DFT results

Within DFT (r2SCAN), LaNi3PdGa in P2/m is found to have a size of the Pd NMR quadrupolar coupling C_Q of 178 MHz, a highest zero-field quadrupole resonance frequency of the Pd nuclei of 48.7 MHz, a gallium electric field gradient (V_zz) of 7.26 ×10²¹ V/m², a η_Q(Ga) of 0.49, a size of the Ga NMR quadrupolar coupling C_Q of 30.0 MHz and a highest zero-field quadrupole resonance frequency of the Ga nuclei of 15.6 MHz. Within DFT (r2SCAN), K2HgCdF6 in P21/c is found to have a VB1–VB2 splitting of 0.00 eV. Within DFT (r2SCAN), C3N3OTi8 in R-3m is found to have a (ρλ)_max (worst transport axis) of 12.5 ×10⁻¹⁶ Ω m². BaBi2 in P21/m was studied in r2SCAN+rVV10, where its V/N equals 37.4 Å³ per atom. Within DFT (r2SCAN), AuPd2Si4 in R-3m is found to have an ε″ (interband, 0.5 eV) of 69, an ε″ (interband, 0.75 eV) of 35, an ε″ (interband, 1 eV) of 29, an ε″ (interband, 1.25 eV) of 27, an ε″ (interband, 1.5 eV) of 22 and an ε″ (interband, 2 eV) of 16. SnTeY2 in R-3m was studied in r2SCAN+rVV10, where its V/N equals 29.8 Å³ per atom. Within hybrid DFT (HSE06), C14H12CuN4O4 in P21/c is found to have a computed smallest valence-to-conduction band separation at the same k-point of 4.04 eV. Within hybrid DFT (HSE06), RbEu3F10 in Fm-3m is found to have a computed smallest valence-to-conduction band separation at the same k-point of 5.12 eV. The 121Sb Mössbauer spectrum of HoCuSb2 in P4/nmm was studied in DFT (r2SCAN), where its site-averaged isomer shift δ_IS (rel. to InSb) equals 0.20 mm/s. BaCa3Si10O6N12 in P1 was studied in hybrid DFT (HSE06), where its computed smallest valence-to-conduction band separation at the same k-point equals 5.13 eV and its computed E_g^SOC equals 4.64 eV. Within r2SCAN+U, FrI6U in C2 is found to have an electron effective mass along the b axis of 8.3 m_e, an electron effective mass at 4° from the normal to the ab plane of 16 m_e and an electron mass 4° off the a-axis of 32 m_e. IrSbSc in Pnma was studied in DFT (r2SCAN), where its ε′(633 nm) equals 4.9 and its imaginary part of the dielectric constant at a wavelength of 633 nm equals 11. Rb3LaPu2Se6 in C2/m was studied in r2SCAN+rVV10, where its computed smallest valence-to-conduction band separation at the same k-point equals 0.69 eV and its computed E_g^SOC equals 0.71 eV. Within DFT (r2SCAN), ReO3-type scandium fluoride is found to have an electron effective mass of 1.80 m_e. NbRhGe in P-6m2 was studied in DFT (r2SCAN), where its 400–700 nm absorption cross section per volume of a sphere in water in the small-particle limit equals 8.9 μm²/μm³ and its 700–1350 nm absorption cross section per volume of a sphere in water in the small-particle limit equals 2.7 μm²/μm³. Cu2Pt(NH3)2(CN)6 in P-3m1 was studied in r2SCAN+rVV10 shifted to the HSE06 gap, where its long-wavelength index of refraction equals 1.83, its high-frequency relative permittivity equals 3.35, its real refractive index (589 nm) equals 1.89, its long-wavelength birefringence equals 0.134, its optical anisotropy Δn (589 nm) equals 0.158 and its ν_d equals 18. Within DFT (r2SCAN), Au6InSb in P4/mmm is found to have an ε′(633 nm) of -18 and an imaginary part of the dielectric constant at a wavelength of 633 nm of 19. SrCa2MgAg4 in R-3m was studied in DFT (r2SCAN), where its reflectance (λ = 450 nm) equals 73 %, its reflectance (λ = 550 nm) equals 71 %, its reflectance (λ = 633 nm) equals 71 % and its reflectance (λ = 650 nm) equals 72 %. Sc2WRuC3 in Cm was studied in DFT (r2SCAN), where its Fermi-level DOS including spin-orbit effects equals 0.34 per eV per atom and its spin-orbit-corrected cohesive energy E_coh equals 6.83 eV per atom. Within DFT (r2SCAN), EuO6SbSr2 in R-3 is found to have an electron DOS effective mass of 4.7 m_e, a N_C (300 K) of 2.6e+20 cm⁻³, a separation between the lowest conduction band and the next one of the same spin of 3.67 eV, a ΔE from CBM to opposite-spin CBM of 3.43 eV, a hole mass of 3.4 m_e and a hole DOS mass m_dh of 4.4 m_e. Ca2Ga3Ru in P63/mmc was studied in DFT (r2SCAN), where its B_0 equals 74 GPa. Within DFT (r2SCAN), Y2IrSn in P21/m is found to have a Fermi-level DOS including spin-orbit effects of 0.42 per eV per atom. La3SeS3 in R-3 was studied in r2SCAN+rVV10, where its V/N equals 27.5 Å³ per atom. RbCuNpS3 in Cmcm was studied in DFT (r2SCAN), where its net magnetization equals 0.23 T.